DFT results

At the r2SCAN meta-GGA level, a (0001)-oriented Mo$_2$W surface (space group P$\bar{3}$m1) (13.6 Å film) shows a surface energy γ of 3.33 J m-2.

At the DFT (PBEsol) level, neutral O$_{\mathrm{i}}$ in barium metatitanate (space group Amm2) (30-atom cell, from the pure elements) (remark: doubtful: it includes the strain energy of another functional's geometry) shows a formation enthalpy of 1.11 eV.

According to DFT (PBE), neutral V$_{\mathrm{N}}$ (site 5 of 16) in Si$_9$Ge$_3$N$_{16}$ (space group P1) (28-atom cell) has a mean radial displacement of the defect's first coordination shell (positive outward) of -0.082 angstrom and a maximum displacement of a host atom from its unrelaxed position of 0.127 angstrom.

According to DFT (PBE), Ge$_{\mathrm{Si}}$ in orthorhombic platinum monosilicide (space group Pnma) (6.25% Ge) has an electronic density of states near the Fermi level (within about 0.4 eV) of 0.263 states/eV per atom.

At the DFT (PBEsol) level, Ga2AlPAs2 (space group I-4m2) (remark: without LO-TO splitting) shows a highest optical phonon frequency at Γ of 387 cm^-1.

According to HSE06@PBE, a 2D sheet of MgH$_4$ZnO$_4$ (space group P2/m) (2 layers) has a theoretical band gap of 4.44 eV.

At the DFT-LDA level, Zn$_2$Cs$_2$B$_2$As$_3$PO$_{16}$ (space group P1) shows a mean atomic volume of 14.4 Å3/atom.

At the EAM (force field) level, a (0001)-oriented hcp cobalt metal surface (space group P6$_3$/mmc) (18.1 Å film) shows a surface energy γ of 2.31 J m-2. When Co (β (HCP), P63/mmc) is measured, the mean surface energy is 2.1 J/m².

According to r2SCAN meta-GGA, SnGeSi$_{10}$ (space group Pm) has a mixing energy relative to GeSi$_5$ and SnSi$_5$ in the P2/m structure of -0.402 meV atom⁻¹.

At the PET-OMat-S (machine-learned potential) level, a (11$\bar{2}$0)-oriented ZrMgN$_2$ surface (space group R$\bar{3}$m) (8.0 Å film) shows a surface energy γ of 2.44 J m-2.

At the DFT-LDA level, a 2D sheet of MoWTe$_4$ (space group Pm) (1 layer) shows an E$_{vac}$ − E$_F$ of 4.57 eV.

At the DFT (PBEsol) level, Ge$_9$Sn$_2$C (space group Cm) shows an electronic density of states near the Fermi level (within about 0.4 eV) of 0.080 states/eV per atom.